DFT results

Compound & Case & Method & Result \\
\hline
gaseous Al(acac)2 & name: bis(acetylacetonato)aluminium & ωB97M-V//ωB97X-D3(BJ) & carbon 2p content of the orbital vacated by vertical electron removal 70 %; oxygen 2p content of the orbital vacated by vertical electron removal 18 %; hydrogen 1s content of the orbital vacated by vertical electron removal 9 %; hole-orbital weight outside the occupied free-atom shells (vertical ionization) 4 %; RMS radius of the vertically ionized orbital 2.0 Å \\
gaseous CBrI & name: bromoiodomethylene & ωB97M-V//ωB97X-D3(BJ) & carbon 2p content of the orbital vacated by vertical electron removal 36 %; iodine 5p content of the orbital vacated by vertical electron removal 26 %; bromine 4p content of the orbital vacated by vertical electron removal 19 %; carbon 2s content of the orbital vacated by vertical electron removal 17 %; RMS radius of the vertically ionized orbital 1.9 Å \\
gaseous SnH3Ph & name: trihydrido(phenyl)tin & ωB97M-V//ωB97X-D3(BJ) & carbon 2p content of the orbital vacated by vertical electron removal 94 %; RMS radius of the vertically ionized orbital 2.0 Å \\
gaseous Co(acac)3 & name: tris(acetylacetonato)cobalt & ωB97M-V//ωB97X-D3(BJ) & carbon 2p content of the orbital vacated by vertical electron removal 56 %; oxygen 2p content of the orbital vacated by vertical electron removal 38 %; RMS radius of the vertically ionized orbital 1.8 Å \\